DFT results

Crystal; System; Theory; Remark; Reaction threshold energy from thermochemistry at 0 K [eV]
gas-phase dissociative ionization e⁻ + Ga(OEt) → Ga + OEt⁺ (rearranged) + 2 e⁻; -; CCSD(T)//ωB97X-D3(BJ); not checked against measurements; 10.45
gas-phase ion-pair formation e⁻ + CH2C≡CH → C2H⁻ + CH2⁺ + e⁻; parent molecule: propargyl radical; PBE0-D3(BJ)//ωB97X-D3(BJ); not checked against measurements; 13.99
reaction BF2Br(g) + e⁻ → BFBr⁺(g) + F(g) + 2e⁻; -; B2GP-PLYP-D3(BJ)//ωB97X-D3(BJ); not checked against measurements; 14.78
neutral loss of NH2 on electron ionization of gaseous GeH(NH2)2 (products: GeH(NH2)⁺ + NH2 + 2 e⁻); -; PBE0-D3(BJ)//ωB97X-D3(BJ); not checked against measurements; 10.52
dissociative ionization of gaseous Fe(CO)4 by electron impact to give Fe(CO)3 + CO⁺ + 2 e⁻; -; CCSD(T)//ωB97X-D3(BJ); "not checked against measurements; a ground state's spin is unsure; spin-contaminated"; 15.60
electron-impact ion-pair formation from gas-phase MoOS giving MoO⁺ and S⁻; -; PBE0-D3(BJ)//ωB97X-D3(BJ); "not checked against measurements; a ground state's spin is unsure"; 10.24
gas-phase electron-impact dissociative ionization CFClI + e⁻ → Cl⁺ + CFI + 2e⁻; -; r²SCAN-D4//ωB97X-D3(BJ); not checked against measurements; 15.95
the gas-phase dissociative electron attachment e⁻ + HfF(OH)3 → HfF(OH)2⁻ + OH; -; CCSD(T)//ωB97X-D3(BJ); not checked against measurements; 4.94